Calculated properties

Crystal & Space group & Case & Theory & Result \\
\hline
IrNiGe & Amm2, orthorhombic & - & DFT (r2SCAN) & mean density of states in a window of roughly ±0.2 eV centred on EF 0.628 states/eV per atom \\
Al₄C₂Ge & R3m, rhombohedral & - & DFT (LDA) & mean density of states in a window of roughly ±0.2 eV centred on EF 0.266 states/eV per atom \\
α-SnO & P4/nmm & -2.25% biaxial strain in the (001) plane & PBE+rVV10L & mean density of states in a window of roughly ±0.2 eV centred on EF 0.056 states/eV per atom; strain energy Es 10.12 meV/atom; mean in-plane stress σ∥ (positive = tensile) -3.959 GPa \\
Sr₂HfNbO₆ & P4/mmm, tetragonal & at 3 GPa & DFT-PBEsol & mean density of states in a window of roughly ±0.2 eV centred on EF 0.208 states/eV per atom \\
NbMoTe₄ & P6̄m2, hexagonal & +1.2% biaxial strain in the (0001) plane & vdW-DF-cx & mean density of states in a window of roughly ±0.2 eV centred on EF 0.537 states/eV per atom \\
Ti₂SSe₂Te & P3m1, trigonal & -3% biaxial strain in the (0001) plane & DFT (LDA) & mean density of states in a window of roughly ±0.2 eV centred on EF 0.615 states/eV per atom \\
MnFeCo₃Ni₃ & Pmmm, orthorhombic & - & r2SCAN+rVV10 & mean density of states in a window of roughly ±0.2 eV centred on EF 0.705 states/eV per atom; spin polarization P close to the Fermi level -49.67 %; largest local magnetic moment (spin contribution) 3.121 μB \\
TaMoS₂Te₂ & P3m1, trigonal & +2.4% biaxial strain in the (0001) plane, other dimensions held & optB86b-vdW & mean density of states in a window of roughly ±0.2 eV centred on EF 0.553 states/eV per atom \\